DFT results

Calculations on Ag3PO4 (space group C2/c) (+2% biaxial strain in the (010) plane, other dimensions held) with DFT-PBE yield a mean electron effective mass of 0.56 electron masses.